DFT results

InGaZnO4 with an amorphous structure, In atom (bonded to 5 O and 1 H; to 5 O without the defect; 1.93 Å from the defect) at interstitial H (charge -1; as H on metal; nearest metals Zn at 1.6 Å, In at 1.9 Å, Zn at 2.6 Å, Ga at 3.0 Å and In at 3.3 Å) by HSE06 on r2SCAN geometries (remark: such values missed their lab check, which had only other elements; a learned potential made the glass; usually not the lowest form at this charge) -> ¹¹⁵In nuclear quadrupole coupling constant (C_Q) -130 MHz
polar orthorhombic (Pca21) ZrO2 with Y on 12.5% of the cation sites and F on 6.25% of the anion sites, stress-free, one quasi-random Zr28Y4O60F4 cell by DFT-LDA (remark: not checked against measurements) -> mean high-frequency relative permittivity 5.20